formula, space group, method, result
Na2GeSiS4, Pmn21, DFT (r2SCAN), ⟨q_Bader⟩(Na) 0.86 e; ⟨q_Bader⟩(Ge) 0.88 e; ⟨q_Bader⟩(Si) 2.67 e; ⟨q_Bader⟩(S) -1.32 e
AgFe2La5, I4/mcm, DFT (r2SCAN), ⟨q_Bader⟩(La) 0.85 e; ⟨q_Bader⟩(Fe) -1.34 e; ⟨q_Bader⟩(Ag) -1.56 e
Lu2Ca, Fd-3m, DFT (r2SCAN), ⟨q_Bader⟩(Ca) 1.30 e; ⟨q_Bader⟩(Lu) -0.63 e
Pt4YCaSi4, P4mm, DFT (r2SCAN), ⟨q_Bader⟩(Ca) 1.43 e; ⟨q_Bader⟩(Y) 1.81 e; ⟨q_Bader⟩(Pt) -1.77 e; ⟨q_Bader⟩(Si) 0.96 e
SnAl4Ru5, P4/mmm, DFT (r2SCAN), ⟨q_Bader⟩(Ru) -1.77 e; ⟨q_Bader⟩(Al) 2.03 e; ⟨q_Bader⟩(Sn) 0.70 e
Zr4Ti3, P63/m, DFT (r2SCAN), ⟨q_Bader⟩(Zr) -0.04 e; ⟨q_Bader⟩(Ti) 0.07 e
ZrInBa2Te5, Cmc21, r2SCAN+rVV10, ⟨q_Bader⟩(Ba) 1.41 e; ⟨q_Bader⟩(In) 0.78 e; ⟨q_Bader⟩(Zr) 1.62 e; ⟨q_Bader⟩(Te) -1.04 e
Mg2Ag9Sn, P4/mmm, DFT (r2SCAN), ⟨q_Bader⟩(Mg) 1.57 e; ⟨q_Bader⟩(Ag) -0.37 e; ⟨q_Bader⟩(Sn) 0.23 e